formula; symmetry; theory; result
Mg3Ir2Cu; Cmmm, orthorhombic; r2SCAN; "shortest Mg–Ir distance 2.62 angstrom; shortest Mg–Cu distance 2.68 angstrom"
Pd2PtSe6; C2/m, monoclinic; r²SCAN+rVV10; "shortest Pd–Se distance 2.50 angstrom; shortest Pt–Se distance 2.50 angstrom"
Ga4SiSe7; Pc, monoclinic; r²SCAN+rVV10; "shortest Ga–Se distance 2.34 angstrom; shortest Si–Se distance 2.50 angstrom"
LaIrCuSi2; I-4m2, tetragonal; r2SCAN; "shortest Cu–Si distance 2.42 angstrom; shortest Ir–Si distance 2.42 angstrom; shortest La–Si distance 3.20 angstrom"
VRh2Pt; Amm2; r2SCAN; "shortest V–Rh distance 2.63 angstrom; shortest V–Pt distance 2.68 angstrom"
LaY4; I4/m, tetragonal; r2SCAN; "distance between nearest yttrium atoms 3.63 angstrom; shortest La–Y distance 3.65 angstrom"
C10H16N2O4; P2_1, monoclinic; r²SCAN+rVV10; "shortest H–O distance 0.98 angstrom; shortest H–N distance 1.04 angstrom; shortest C–H distance 1.08 angstrom; shortest O–N distance 1.25 angstrom; distance between nearest carbon atoms 1.39 angstrom"
CoPdSb6; C2/m, monoclinic; r²SCAN+rVV10; "shortest Co–Sb distance 2.52 angstrom; shortest Pd–Sb distance 2.64 angstrom"
KLi2Bi3S6; C2/m, monoclinic; r2SCAN; "shortest Li–S distance 2.56 angstrom; shortest Bi–S distance 2.62 angstrom; shortest K–S distance 3.03 angstrom"
HgInZrI6; P312, trigonal; r²SCAN+rVV10; "shortest Zr–I distance 2.88 angstrom; shortest In–I distance 3.02 angstrom; shortest Hg–I distance 3.58 angstrom"
C4H7N7O4; P-1, triclinic; r²SCAN+rVV10; "shortest H–N distance 1.01 angstrom; shortest C–H distance 1.09 angstrom; shortest O–N distance 1.22 angstrom; shortest C–N distance 1.31 angstrom; distance between nearest nitrogen atoms 1.35 angstrom"
PdPt2Zn; P2_1/m, monoclinic; r2SCAN; "shortest Pd–Zn distance 2.65 angstrom; shortest Pt–Zn distance 2.66 angstrom; distance between nearest platinum atoms 2.71 angstrom"
CuMg2Nb2O8; C2/c, monoclinic; r²SCAN+U; "shortest Nb–O distance 1.83 angstrom; shortest Cu–O distance 1.92 angstrom; shortest Mg–O distance 1.98 angstrom"
Sc2AgGa2; C2/m; r2SCAN; "distance between nearest gallium atoms 2.46 angstrom; shortest Ag–Ga distance 2.53 angstrom; shortest Sc–Ga distance 2.86 angstrom"
K6I3Br2Cl; C2/m, monoclinic; r²SCAN+rVV10; "shortest K–Cl distance 3.20 angstrom; shortest K–Br distance 3.29 angstrom; shortest K–I distance 3.44 angstrom"
Tb4IrIn; F-43m; r2SCAN; "shortest Tb–Ir distance 2.81 angstrom; distance between nearest indium atoms 3.19 angstrom; shortest Tb–In distance 3.25 angstrom"